Simulation summary

* Mg4BC (space group P-3m1), P-3m1 order with 100% unlike pairs: PET-OMat-S (machine-learned potential) bulk modulus B 70 GPa
* SnCu₆O₈ (space group Fm3̄m, #225), under 6 GPa: PBEsol average volume per atom 12.2 Å^3/atom